Simulation summary

K3NaP2O6F2 [P-3m1], neutral Na(K) defect (6-fold site), 42-atom cell, from the pure elements by PBEsol -> formation energy 0.53 eV
V2Ru [P-3m1], (0001) slab, 13.3 Å film by HSE12s -> density of states within about 0.2 eV of the Fermi level 0.575 states/eV per atom
NbW2Mo3 [Cmmm] by mBEEF -> density of states within about 0.2 eV of the Fermi level 0.464 states/eV per atom
Ag2Ga2GeO6 [C2/m] by PBEsol (remark: doubtful) -> mean electronic relative permittivity 4.465, long-wavelength refractive index (mean over directions) 2.113
ZrCu4Al8 [Immm], neutral V(Al) defect (site 3 of 4), 26-atom cell, from the pure elements by PBEsol -> formation energy 0.19 eV
ZrAuAl [F-43m] by HSE06 -> bulk modulus 128 GPa
ordered CdS0.75Te0.25 [Pm], In(Cd) defect (site 2 of 4), 1 in 16 by PBEsol+D3(BJ) (remark: doubtful: it includes the strain energy of another functional's geometry) -> substitution energy 0.78 eV
IrRh2CoAl4 [R-3m], (11-20) surface, 6.2 Å film by r2SCAN -> largest spin moment on one atom 1.502 μB
MgLaCuP2 [P3m1], (11-20) surface, 6.2 Å film by r2SCAN -> ionization energy 3.91 eV
TaWMo2Se8 [Imm2], vanadium-on-Mo substitution, 1 in 4 by LDA (remark: doubtful: the cells may differ in a second way, such as a distortion that only some of them made, so their differences needn't come from the stated change) -> density of states within about 0.4 eV of the Fermi level 0.441 states/eV per atom
Cs3SO4F [P-43m], neutral V(O) defect, 36-atom cell, from the pure elements by r2SCAN -> formation energy 3.28 eV
Zr6CO2, (10-10) slab, about 15 Å thick (on the ordered crystal's own axes), with S for the outermost O by r2SCAN -> work function 3.48 eV
LiNbO3-type ZnTiO3, As(O) defect, 1 in 24 by PBEsol (remark: doubtful) -> theoretical widest gap near the Fermi level 0.659 eV; vs experimental value: undoped ZnTiO3 (R-3): band gap = 3.1 eV
Zr3AlN [Cmcm] by PBEsol -> density of states within about 0.4 eV of the Fermi level 0.619 states/eV per atom
SrCa2YPt [P2/m], K substituting for Sr, 1 in 6 by HSE06 -> substitution energy 0.43 eV
MoNiCu [P-6m2], (11-20) surface, 10.2 Å film by PBEsol -> density of states within about 0.2 eV of the Fermi level 1.004 states/eV per atom
Pd3Zn2O8 [C2/m], (1 0 0) slab, 9.4 Å film by PBEsol -> surface energy 0.32 J/m²
Ba2RuO2Se2 [C2/m], (0 1 0) slab, 6.0 Å film by r2SCAN -> largest spin moment on one atom 1.316 μB
Fe2Co2PtNi3 [Pmm2], neutral V(Pt) defect, 32-atom cell by r2SCAN -> density of states within about 0.4 eV of the Fermi level 0.642 states/eV per atom, spin polarisation near the Fermi level -58.48 %, net spin moment of the cell 48.42 μB, largest spin moment on one atom 3.258 μB
TiAl2 [Cmmm], As substituting for Al (site 3 of 3), 1 in 24 by PBEsol -> density of states within about 0.4 eV of the Fermi level 0.484 states/eV per atom
La3Pt2Pd2Ge4 [Immm], neutral V(La) defect (14-fold site), 33-atom cell, from the pure elements by PBEsol -> formation energy 4.32 eV
NiAl2O4 [I4_1/amd], Se(Ni) defect, 1 in 4 by PBEsol -> density of states within about 0.4 eV of the Fermi level 0.284 states/eV per atom, spin polarisation near the Fermi level -68.89 %, net spin moment of the cell 5.792 μB, largest spin moment on one atom 1.521 μB
Ta8W [I4/mmm], neutral Ta vacancy (8-fold site), 27-atom cell by PBEsol -> density of states within about 0.4 eV of the Fermi level 1.166 states/eV per atom
KLiS [P6_3/mmc], (11-20) slab, 8.3 Å film by HSE06 -> theoretical band gap 3.31 eV
Pb3Sn3SeTe5 [P2/m], (1 1 0) slab, 11.6 Å film by HISS -> theoretical band gap 0.69 eV
LN-type ZnSnO3 by HISS -> theoretical widest gap near the Fermi level 4.498 eV, theoretical gap between filled and empty levels 4.498 eV; vs experimental value: band gap = 3.4 eV
L12 Pt3In, Ir(Pt) defect, 1 in 24 by LDA -> density of states within about 0.4 eV of the Fermi level 0.726 states/eV per atom
ordered WS0.75Te1.25 [Cm] by rev-vdW-DF2 -> volume 22.9 Å³ per atom
CoPt3Ni2Si6 [P4mm], Fe(Ni) defect (site 1 of 2), 1 in 8 by HSE06 -> density of states within about 0.4 eV of the Fermi level 0.155 states/eV per atom
Pd3PtGe2 [C2/c], (0 0 1) slab, 7.6 Å film by mBEEF (remark: doubtful: it includes the strain energy of another functional's geometry) -> surface energy 1.20 J/m²
PtNiS4 [P2/m] by HSE06+D3(BJ) -> density of states within about 0.2 eV of the Fermi level 0.115 states/eV per atom
CuIn4AlSe8 [P-42m] by r²SCAN+rVV10 (remark: doubtful: it includes the strain energy of another functional's geometry) -> formation energy -0.69 eV per atom